First-principles data

When Nb4CoAs [P4/mcc] is calculated with DFT-PBEsol, the bulk modulus B is 201 GPa. We ran MACE-MPA-0 (machine-learned potential) on Ga1 K1 S2 [Pna21] and found that its bulk modulus B is 29 GPa. When As1 B2 Nb4 Sn1 [P-6m2] is calculated with DFT-PBEsol, the bulk modulus B is 182 GPa. We ran PET-OMAD-S (machine-learned potential) on ZrTiPd [P4/nmm] (remark: doubtful: it relaxed to a cell whose proportions differ from the given one's by over 8%) and found that its bulk modulus B is 127 GPa. When Mg4 Pd1 Zn2 [R-3m] is calculated with DFT-PBEsol, the bulk modulus B is 56 GPa. When CoPt8 [I4/mmm] is calculated with EAM (force field), the bulk modulus B is 288 GPa. We ran DFT (r2SCAN) on Fe [Fm-3m] and found that its bulk modulus B is 316 GPa. Experiment gives Fe (Im-3m) a bulk modulus of 170 GPa (293 K). We ran SevenNet-l3i5 (machine-learned potential) on Hf9 Nb2 O3 Ta1 [P-3m1] and found that its bulk modulus B is 140 GPa. We ran DFT (r2SCAN) on Fe1 Ga3 Mg2 [P63/mmc] (remark: doubtful) and found that its bulk modulus B is 75 GPa. When Ca1 Sc2 Zn9 [C2/m] is calculated with MACE-MPA-0 (machine-learned potential), the bulk modulus B is 70 GPa. When Mg3Rh2NiIn3 [P-62m] is calculated with SevenNet-l3i5 (machine-learned potential), the bulk modulus B is 91 GPa. We ran DFT-PBEsol on C1 F1 Sr1 [C2/m] and found that its bulk modulus B is 56 GPa. When Rb2CuAgHfTe4 [C222] is calculated with PET-OMat-S (machine-learned potential), the bulk modulus B is 18 GPa. We ran DFT-PBEsol on Cr2Co5Ir [I4/mmm] (remark: doubtful) and found that its bulk modulus B is 228 GPa. We ran DFT-PBEsol on AlTe [Fm-3m] and found that its bulk modulus B is 59 GPa. We ran DFT-PBEsol on As2 Ba3 Be3 H3 P1 [R3] and found that its bulk modulus B is 60 GPa. We ran DFT-PBEsol on Hf6NO [P-31c] and found that its bulk modulus B is 160 GPa. When C1 Ga1 Hf1 Ta1 [P-3m1] is calculated with SevenNet-0 (machine-learned potential), the bulk modulus B is 134 GPa. When Ge1 N8 Si4 Sn1 [Pm] is calculated with MACE-MPA-0 (machine-learned potential), the bulk modulus B is 183 GPa. When Li2 Pb2 S3 [C2/m] is calculated with hybrid DFT (HSE06), the bulk modulus B is 28 GPa. We ran PET-OMat-S (machine-learned potential) on Mo2 Nb3 Ta3 [R-3m] and found that its bulk modulus B is 197 GPa. We ran PET-OMat-S (machine-learned potential) on Ti2WCo [Cmmm] and found that its bulk modulus B is 175 GPa. We ran DFT-PBEsol on Ni1 O6 Y2 Zn1 [R-3] and found that its bulk modulus B is 161 GPa. We ran DFT-PBEsol on Cl6 Rb1 Sc1 Tl2 [R3] and found that its bulk modulus B is 17 GPa. When Ga1 In1 O4 Sr1 [Imma] is calculated with DFT (r2SCAN), the bulk modulus B is 138 GPa. When Au2 Ba2 Sc2 Se5 Te1 [Pm] is calculated with PET-MAD-S 1.6 (machine-learned potential), the bulk modulus B is 47 GPa. We ran rigid-ion Morse (force field) on Mg2 Ni1 O4 Zn1 [Cmmm] (remark: not the ground state) and found that its bulk modulus B is 179 GPa. When Cl5 Fr4 I1 K2 [P-3m1] is calculated with DFT (r2SCAN), the bulk modulus B is 14 GPa. When Nb1 S2 Se2 W1 [C2/m] is calculated with rVV10, the bulk modulus B is 50 GPa. When Sc2CoRh3Sn2 [Fmmm] is calculated with DFT-PBEsol, the bulk modulus B is 167 GPa. We ran hybrid DFT (HSE06) on Ca1 Sn2 Y1 [P4/mmm] and found that its bulk modulus B is 50 GPa. We ran PET-OMAD-S+D3(BJ) (machine-learned potential) on As2 Ba1 Cd1 Cs2 [P-4m2] and found that its bulk modulus B is 25 GPa.